Simulation summary

formula & case & method & remark & segregation energy from the ninth atomic layer to the top atomic layer (a threefold site next to one anion) (negative if favourable) [eV] & segregation energy from the ninth atomic layer to the third atomic layer (negative if favourable) [eV] & segregation energy from the ninth atomic layer to the fifth atomic layer (negative if favourable) [eV] & segregation energy from the ninth atomic layer to the seventh atomic layer (negative if favourable) [eV] \\
\hline
H-covered GaP(001)-2×2 & neutral Bi atom on P's site, 1.18 nm² periodic cell with one H atom on every dimer & r2SCAN+rVV10 & this method missed its lab check & -1.57 & -0.74 & -0.06 & -0.15 \\